At the RPA@r²SCAN level, SnGeO4 in I41md, No. 109 shows a ΔH_mix relative to GeO2 (P42/mnm) and SnO2 (P42/mnm) of 50.07 meV per atom.

According to r²SCAN+D3(BJ), Sn3GeO8 in Immm, No. 71 (remark: doubtful: it includes the strain energy of another functional's geometry) has a ΔH_mix relative to GeO2 (P42/mnm) and SnO2 (P42/mnm) of 34.94 meV per atom.